Computed values

[optB88-vdW] CaZn3SSe3 in P3m1, trigonal: volume per atom = 25.4 Å3/atom
[DFT-PBEsol] TiIrCoAl in F-43m, cubic, at p = 4 GPa: volume per atom = 12.9 Å3/atom